{"compound": "P42/nmc tetragonal polymorph of Hf0.5Zr0.5O2 with 3.12% of the anion sites substituted by N and 3.12% by F", "system": "σ = 0, single SQS configuration, Hf16Zr16O60N2F2", "method": "HSE06 hybrid DFT", "remark": "not checked against measurements; the tetragonal cell is distorted, and is tetragonal only on average", "calculated energy gap (counting any defect levels) [eV]": 5.43}
{"compound": "a bilayer of GaSe-type GaInS2 (S-Ga-In-S from the bottom) in AbbA CbbC stacking", "system": "sites lettered from the bottom, anions in capitals", "method": "HSE06 on r2SCAN+rVV10 geometries", "remark": "not checked against measurements", "calculated energy gap [eV]": 2.31}